Within ωB97M-V//r2SCAN+rVV10, the reaction O-H* + HfCp2Cl2 → O-Hf(C5H5)2Cl* + HCl (HfCp2Cl2 = dichlorobis(cyclopentadienyl)hafnium) at a full inhibitor layer of bis(dimethylamino)dimethylsilane (bound by SiMe2(NMe2)2 + H* → SiC4H12N* + C2H7N; 1.7 per nm²) on a-HfO<sub>2</sub> with a surface OH coverage of 6.7 per nm² (A = 1.19 nm² per cell) (remark: not checked against measurements; from a constrained structure, not a true saddle; one patch of a glass that a learned potential made) is found to have a saddle-point energy relative to the isolated reactants of 0.54 eV, a surface reaction barrier starting from the adsorbed state of 1.33 eV and a transition-state destabilization by the inhibitor (positive if raised), inhibited minus uninhibited surface at their respective best sites of 1.16 eV.
The reaction MoCp2H2 → MoH(C5H5)2* + H* (MoCp2H2 = bis(cyclopentadienyl)dihydridomolybdenum) on pristine Mo(110) (A = 1.12 nm² per cell) was studied in r2SCAN+rVV10 (remark: this method missed its lab check on barriers; a lower path may exist; the saddle may be that of another motion), where its saddle-point energy relative to the isolated reactants equals -3.27 eV.
The reaction Mo(MeCp)(CO)2(NO) → Mo(MeCp)(CO)(NO)* + CO (Mo(MeCp)(CO)2(NO) = dicarbonyl(methylcyclopentadienyl)(nitrosyl)molybdenum) at a full inhibitor layer of (dimethylamino)trimethylsilane (bound by SiMe3(NMe2) + H* → SiC3H9* + C2H7N; 2.7 per nm²) on a-Al<sub>2</sub>O<sub>3</sub> with a surface OH coverage of 7.2 per nm² (A = 1.11 nm² per cell) was studied in optB88-vdW//r2SCAN+rVV10 (remark: not checked against measurements; an unconfirmed saddle; one patch of a glass that a learned potential made; the slab has a lower form), where its saddle-point energy relative to the isolated reactants equals 1.73 eV, its surface reaction barrier starting from the adsorbed state equals 2.67 eV and its transition-state destabilization by the inhibitor (positive if raised), inhibited minus uninhibited surface at their respective best sites equals 1.69 eV.
Within rev-vdW-DF2//r2SCAN+rVV10, the reaction RuO4 → RuO3* + O* on pristine Ru(0001) (A = 1.01 nm² per cell) (remark: r2SCAN+rVV10 missed its lab check on barriers; a higher saddle may lie on the way; other bonds change too; the path was followed in a higher electronic state) is found to have a saddle-point energy relative to the isolated reactants of -4.54 eV and a maximum activation energy from any minimum along the reaction path of 0.00 eV.
The reaction Ru(chd)(CO)3 → Ru(chd)(CO)2* + CO (Ru(chd)(CO)3 = tricarbonyl(1,3-cyclohexadiene)ruthenium) at a full inhibitor layer of bis(dimethylamino)dimethylsilane (bound by SiMe2(NMe2)2 + H* → SiC4H12N* + C2H7N; 2.1 per nm²) on a-SiO<sub>2</sub> with a surface OH coverage of 4.1 per nm² (A = 1.45 nm² per cell) was studied in rev-vdW-DF2//r2SCAN+rVV10 (remark: not checked against measurements; one patch of a glass that a learned potential made; the slab has a lower form), where its saddle-point energy relative to the isolated reactants equals 1.71 eV, its surface reaction barrier starting from the adsorbed state equals 2.39 eV, its transition-state destabilization by the inhibitor (positive if raised), inhibited minus uninhibited surface at their respective best sites equals 0.71 eV, its ΔE<sub>r</sub> for forming the adsorbed products from the non-interacting reactants equals 1.37 eV and its E(separated products) − E(separated reactants) equals 1.39 eV.
The reaction HfCl4 → HfCl3* + Cl* at a full inhibitor layer of trichloro(propyl)silane (bound by Si(nPr)Cl3 → SiC3H7* + 3 Cl*; 1.3 per nm²) on pristine W(110) (A = 1.48 nm² per cell) was studied in optB88-vdW//r2SCAN+rVV10 (remark: not checked against measurements; from a constrained structure, not a true saddle; the inhibitors move aside, over an unknown barrier), where its saddle-point energy relative to the isolated reactants equals -1.41 eV and its transition-state destabilization by the inhibitor (positive if raised), inhibited minus uninhibited surface at their respective best sites equals 1.03 eV.
Within rev-vdW-DF2//r2SCAN+rVV10, the reaction [C5H7O2]* + Mo(NtBu)2(NMe2)2 → NMe2* + [C5H7O2]Mo(NtBu)2(NMe2)* (Mo(NtBu)2(NMe2)2 = bis(tert-butylimido)bis(dimethylamido)molybdenum) at a full inhibitor layer of acetylacetone (enol) (bound by Hacac → C5H7O2* + ½ H2; 3.4 per nm²), less one molecule per cell, on bare TiN(100) surface (A = 1.78 nm² per cell) (remark: not checked against measurements; an unconfirmed saddle) is found to have a saddle-point energy relative to the isolated reactants of 2.50 eV and a surface reaction barrier starting from the adsorbed state of 3.05 eV.
The reaction B-O + H2 → B-H + H-O of one molecule with one B-O bond in borophosphosilicate glass with three B and two P to 14 Si (modelled as Si28B6P4O75) (at one 1.36 Å bond picked for a low product, with the attacked B bonded to 3 O, and the leaving O to 1 B and 1 Si at an angle of 149° to the bond) was studied in r2SCAN on r2SCAN+rVV10 geometries (remark: barely checked against measurements; the glass is a bond-switching model; probably about 0.2 eV too low, to judge by coupled cluster on molecules), where its transition-state energy relative to the gas-phase molecule and pristine glass equals 2.16 eV and its reaction barrier measured from the molecule's most stable state beside the bond equals 2.17 eV.
The reaction [C4H8O]H* + Hf(NMe2)4 → [C4H8O]Hf(NMe2)3* + HNMe2 (Hf(NMe2)4 = tetrakis(dimethylamido)hafnium) at a full inhibitor layer of butanal (bound by butanal + H* → C4H9O*; 3.0 per nm²) on hydroxylated m-ZrO<sub>2</sub>(-111) with 4.5 × 10¹⁴ bridging OH/cm² (A = 1.33 nm² per cell) was studied in r2SCAN+rVV10 (remark: not checked against measurements; the top may be a constrained point on the way into the layer), where its saddle-point energy relative to the isolated reactants equals -0.06 eV.
The reaction NH3(g) → NH2* + H* (dissociative adsorption) at two neighbouring top atoms (bare Si and bare Si) on otherwise hydrogen-covered 4H-SiC(0001) (A = 0.98 nm² per surface cell) was studied in HSE06-D3(BJ)//r2SCAN+rVV10 (remark: r2SCAN+rVV10 missed its lab check on barriers; a spin crossing wasn't calculated; its electronic state is in doubt), where its energy of the transition state above the separated reactants equals -1.79 eV.
Within HSE06-D3(BJ)//r2SCAN+rVV10, the reaction N-H* + MoCp2H2 → N-MoH2(C5H5)* + CpH (MoCp2H2 = bis(cyclopentadienyl)dihydridomolybdenum) at a full inhibitor layer of acetylacetone (enol) (bound by Hacac + NH2* → C5H7O2* + NH3; 3.4 per nm²), less one molecule per cell, on amorphous Si<sub>3</sub>N<sub>4</sub> film surface with NH<sub>2</sub> and NH site densities of 4.3 and 4.3 nm⁻², respectively (A = 1.16 nm² per cell) (remark: not checked against measurements; a spectator ligand has slipped on or left its metal; its edge-sharing tetrahedra may be unusually reactive; one patch of a glass that a learned potential made; the slab has a lower form) is found to have a saddle-point energy relative to the isolated reactants of 2.89 eV, a surface reaction barrier starting from the adsorbed state of 3.66 eV and a transition-state destabilization by the inhibitor (positive if raised), inhibited minus uninhibited surface at their respective best sites of 1.47 eV.
Within r2SCAN on r2SCAN+rVV10 geometries, the reaction Si-C + NH3 → Si-NH2 + H-C of one molecule with one Si-C bond in carbon-bridged OSG (SiCOH) with bridging CH<sub>2</sub>:O = 1:3 (model Si<sub>32</sub>C<sub>16</sub>O<sub>48</sub>H<sub>32</sub>) (one representative site, d(Si–C) = 1.87 Å, attacked Si bound to 2 O + 2 C, leaving C to 2 H + 2 Si, ∠Si–C–X = 109°, 110°, 111°) (remark: barely checked against measurements; the glass is a bond-switching model; probably about 0.2 eV too low, to judge by coupled cluster on molecules) is found to have a transition-state energy relative to the gas-phase molecule and pristine glass of 2.45 eV and a reaction barrier measured from the molecule's most stable state beside the bond of 2.71 eV.
The reaction Ru(dmbd)(CO)3 → Ru(dmbd)(CO)2* + CO* (Ru(dmbd)(CO)3 = tricarbonyl(2,3-dimethylbutadiene)ruthenium) at a full inhibitor layer of acetic acid (bound by AcOH → C2H3O2* + ½ H2; 6.7 per nm²), less one molecule per cell, on pristine Cu(111) (A = 1.48 nm² per cell) was studied in r2SCAN+rVV10 (remark: not checked against measurements; a higher saddle may lie on the way; a surface atom is drawn up, over an unknown barrier; an unconfirmed saddle), where its saddle-point energy relative to the isolated reactants equals 1.87 eV and its surface reaction barrier starting from the adsorbed state equals 2.50 eV.
Within r2SCAN+rVV10, the reaction Si-O + H2O → Si-OH + H-O of one molecule with one Si-O bond in amorphous CaMgSi<sub>2</sub>O<sub>6</sub> network (attack at Si with 4 O nearest neighbors, breaking a typical 1.68 Å bond to O, which has 2 Si and 1 Ca neighbors and bond angles of 89° and 124° with that bond) (remark: barely checked against measurements; a learned potential made the glass; other bonds change too; probably about 0.2 eV too low, to judge by coupled cluster on molecules; the search is unsure in glasses with a metal; includes a lasting rearrangement of the glass) is found to have a transition-state energy relative to the gas-phase molecule and pristine glass of 1.37 eV.
Within r2SCAN+rVV10, the reaction Si-O + NH3 → Si-NH2 + H-O of one molecule with one Si-O bond in porous organosilicate glass (SiCOH) with two methyl groups to three Si (modelled as Si27C18O45H54) (lowest found in a search over such bonds) (remark: barely checked against measurements; the glass is a bond-switching model; probably about 0.2 eV too low, to judge by coupled cluster on molecules) is found to have a transition-state energy relative to the gas-phase molecule and pristine glass of 0.95 eV.
The etch step I(g) → I (on its neighbour Si), with the surface's Si-Si parted (the first reaction of I• near the Si-Si chain bond of (*Si)(*SiH)2SiI) on Si(110):H with one H per top Si (surface area of 1.25 nm² per cell) was studied in HSE06-D3(BJ)//r2SCAN+rVV10 with a CCSD(T) cluster correction (remark: this method missed its lab check on barriers; a barrierless path may exist; another bond may react more easily; semilocal DFT tends to lower or remove radicals' barriers; without the halogen atom's spin-orbit coupling), where its ΔE<sub>TS</sub> (relative to the separated reactants) equals 0.02 eV.
The reaction O-H* + MoCl5 → O-MoCl4* + HCl at a full inhibitor layer of ethanol (bound by EtOH + OH* → C2H5O* + H2O; 4.7 per nm²), less one molecule per cell, on a-Ta<sub>2</sub>O<sub>5</sub> with a surface OH coverage of 4.7 per nm² (A = 1.27 nm² per cell) was studied in HSE06-D3(BJ)//r2SCAN+rVV10 (remark: not checked against measurements; a surface atom is drawn up, over an unknown barrier; one patch of a glass that a learned potential made; the slab has a lower form; the top may be a constrained point on the way into the layer), where its saddle-point energy relative to the isolated reactants equals -0.33 eV and its transition-state destabilization by the inhibitor (positive if raised), inhibited minus uninhibited surface at their respective best sites equals 2.12 eV.
The reaction P-O + H2 → P-H + H-O of one molecule with one P-O bond in P2O5-SiO2 glass with an atomic ratio Si:P of 8:1 (model composition Si<sub>32</sub>P<sub>4</sub>O<sub>74</sub>) (for one representative 1.59 Å P–O bond, attacked P coordinated by 4 O, leaving O by 2 P, P–O–P angle 133°) was studied in r2SCAN on r2SCAN+rVV10 geometries (remark: barely checked against measurements; the glass is a bond-switching model; probably about 0.2 eV too low, to judge by coupled cluster on molecules; the highest of 2 saddles; the H passes by way of another atom; a higher saddle may lie on the way), where its transition-state energy relative to the gas-phase molecule and pristine glass equals 2.46 eV and its reaction barrier measured from the molecule's most stable state beside the bond equals 2.45 eV.
The reaction Si-C + HBr → Si-Br + H-C of one molecule with one Si-C bond in a-SiBCN (8 at.% H, Si<sub>28</sub>B<sub>24</sub>N<sub>54</sub>C<sub>8</sub>H<sub>10</sub> supercell) (min. found across such bonds) was studied in r2SCAN+rVV10 (remark: barely checked against measurements; the glass is a bond-switching model; this glass's gap and easiest reactions may be those of defects; probably about 0.2 eV too low, to judge by coupled cluster on molecules; the molecule may have easier ways to react), where its transition-state energy relative to the gas-phase molecule and pristine glass equals 1.04 eV.
The reaction Si-CH3 + H2 → Si-H + CH4 of one molecule with one Si-CH3 bond in organosilicate glass (SiCOH) with one methyl group to each Si (modelled as Si22C22O33H66) (at one 1.84 Å bond picked as typical, with the attacked Si bonded to 3 O and 1 C, and the leaving C to 3 H and 1 Si at angles of 111°, 111° and 111° to the bond) was studied in PBE0-D3(BJ) on r2SCAN+rVV10 geometries (remark: barely checked against measurements; the glass is a bond-switching model; other bonds change too; probably about 0.2 eV too low, to judge by coupled cluster on molecules), where its transition-state energy relative to the gas-phase molecule and pristine glass equals 2.99 eV and its reaction barrier measured from the molecule's most stable state beside the bond equals 3.11 eV.